Simulation summary

A dilute Au solute in tetragonal WSi2 was studied in r²SCAN (remark: it replaces Si), where its heat of solution at saturation equals 2.41 eV and its change of volume equals 7.7 Å³ per solute atom.
A dilute Al solute in D019 Mn3Ga [P63/mmc] was studied in r²SCAN (remark: it replaces Ga), where its heat of solution at saturation equals 0.09 eV and its change of volume equals -0.1 Å³ per solute atom.
Within r²SCAN, a dilute Ru solute in Al3Mn2 [P4_132, no. 213] (remark: it replaces Mn) is found to have a heat of solution at saturation of 0.64 eV and a change of volume of 2.7 Å³ per solute atom.
A dilute Co solute in Al8ZrC7 [R-3m, no. 166] was studied in r²SCAN (remark: it replaces Al), where its heat of solution at saturation equals 2.48 eV, its change of volume equals -2.0 Å³ per solute atom and its solute moment equals 1.9 μB.
A dilute Ta solute in Zn2EuGe2 [P4/nmm, no. 129] was studied in r²SCAN (remark: it replaces Zn), where its heat of solution at saturation equals 1.06 eV, its change of volume equals 7.0 Å³ per solute atom and its solute moment equals 0.2 μB.
Within r²SCAN, a dilute Cu solute in HfNi2Sb [P6_3/mmc, no. 194] (remark: it replaces Ni) is found to have a heat of solution at saturation of 0.49 eV and a change of volume of 2.1 Å³ per solute atom.
Within r²SCAN, a dilute Si solute in Al5Co2 [P6_3/mmc, no. 194] (remark: it replaces Al) is found to have a heat of solution at saturation of 0.03 eV and a change of volume of -4.1 Å³ per solute atom.
Within r²SCAN, a dilute Al solute in L10 PtMn (remark: it replaces Mn) is found to have a heat of solution at saturation of 0.33 eV and a change of volume of -0.1 Å³ per solute atom.
A dilute Si solute in BaAu2 [P6/mmm] was studied in r²SCAN (remark: it replaces Au), where its heat of solution at saturation equals 0.57 eV and its change of volume equals -7.5 Å³ per solute atom.
Within r²SCAN+rVV10, a dilute Si solute in hexagonal Sb2Te [P-3m1, no. 164] (remark: it replaces Sb) is found to have a heat of solution at saturation of 0.54 eV and a change of volume of -12.6 Å³ per solute atom.
Within r²SCAN, a dilute Mn solute in orthorhombic perovskite RuCaO3 (remark: it replaces Ru) is found to have a heat of solution at saturation of 0.04 eV, a change of volume of -2.1 Å³ per solute atom and a solute moment of -3.1 μB.
Within r²SCAN, a dilute Si solute in Bi2Ti [Fddd, no. 70] (remark: it replaces Bi) is found to have a heat of solution at saturation of 2.18 eV and a change of volume of -12.2 Å³ per solute atom.
A dilute As solute in CrNiSi [Pnma] was studied in r²SCAN (remark: it replaces Si), where its heat of solution at saturation equals 0.24 eV and its change of volume equals 3.6 Å³ per solute atom.
Within r²SCAN, a dilute Cu solute in D024 Pd3Ti (remark: it replaces Ti) is found to have a heat of solution at saturation of -0.48 eV and a change of volume of -2.0 Å³ per solute atom.
Within r²SCAN, a dilute Ir solute in Ru2LaAs2 [I4/mmm, no. 139] (remark: it replaces Ru) is found to have a heat of solution at saturation of 0.42 eV and a change of volume of 0.0 Å³ per solute atom.
Within r²SCAN, a dilute Cu solute in MoN [P6_3/mmc, no. 194] (remark: it replaces Mo) is found to have a heat of solution at saturation of 1.07 eV and a change of volume of -0.7 Å³ per solute atom.
A dilute Sn solute in In8PtCe2 [P4/mmm, no. 123] was studied in r²SCAN (remark: it replaces In), where its heat of solution at saturation equals -0.05 eV and its change of volume equals 0.2 Å³ per solute atom.
Within r²SCAN, a dilute Sb solute in D03 Fe3Si (remark: it replaces Si) is found to have a heat of solution at saturation of 1.27 eV and a change of volume of 10.4 Å³ per solute atom.
A dilute Sb solute in θ-TaN [P-6m2] was studied in r²SCAN (remark: it replaces Ta), where its heat of solution at saturation equals 4.52 eV and its change of volume equals 4.9 Å³ per solute atom.
A dilute Ir solute in L12 Ni3Mn was studied in r²SCAN (remark: it replaces Mn), where its heat of solution at saturation equals -0.19 eV, its change of volume equals 3.0 Å³ per solute atom and its solute moment equals 1.0 μB.
Within r²SCAN, a dilute Mn solute in Ta9Ni2S6 [P-62m, no. 189] (remark: it replaces Ni) is found to have a heat of solution at saturation of 0.46 eV and a change of volume of 1.6 Å³ per solute atom.
Within r²SCAN, a dilute Ag solute in Ti2CN [P4/mmm, no. 123] (remark: it replaces Ti) is found to have a heat of solution at saturation of 4.96 eV and a change of volume of 6.4 Å³ per solute atom.
A dilute Ta solute in InAuYb [P-62m, no. 189] was studied in r²SCAN (remark: it replaces Yb), where its heat of solution at saturation equals 1.50 eV and its change of volume equals -15.5 Å³ per solute atom.
Within r²SCAN, a dilute P solute in Sr3Al2Ge2 [Immm] (remark: it replaces Ge) is found to have a heat of solution at saturation of 0.62 eV and a change of volume of -10.1 Å³ per solute atom.
A dilute Cu solute in Co3Fe [Fm-3m, no. 225] was studied in r²SCAN (remark: it replaces Fe), where its heat of solution at saturation equals 0.22 eV and its change of volume equals -0.2 Å³ per solute atom.
A dilute Co solute in epsilon-Ag3Sn [Pmmn] was studied in r²SCAN (remark: it replaces Ag), where its heat of solution at saturation equals 0.95 eV, its change of volume equals -5.7 Å³ per solute atom and its solute moment equals 1.9 μB.
Within r²SCAN, a dilute Al solute in Nb4BaO6 [P4/mmm, no. 123] (remark: it replaces Nb) is found to have a heat of solution at saturation of 1.43 eV and a change of volume of -6.0 Å³ per solute atom.
A dilute Al solute in PdTa [P4/nmm, no. 129] was studied in r²SCAN (remark: it replaces Ta), where its heat of solution at saturation equals 0.32 eV and its change of volume equals -3.6 Å³ per solute atom.
Within r²SCAN, a dilute Cu solute in LaB2C2 [P4/mbm, no. 127] (remark: it replaces B) is found to have a heat of solution at saturation of 2.46 eV and a change of volume of 13.2 Å³ per solute atom.
Within r²SCAN, a dilute Nb solute in BaTiCuAs2 [I-4m2] (remark: it replaces Ti) is found to have a heat of solution at saturation of 0.65 eV, a change of volume of 1.8 Å³ per solute atom and a solute moment of 0.6 μB.
Within r²SCAN, a dilute Cu solute in LaIrIn2 [Cmcm] (remark: it replaces Ir) is found to have a heat of solution at saturation of 0.32 eV and a change of volume of 0.1 Å³ per solute atom.
A dilute W solute in hexagonal MoP was studied in r²SCAN (remark: it replaces Mo), where its heat of solution at saturation equals -0.01 eV and its change of volume equals 0.1 Å³ per solute atom.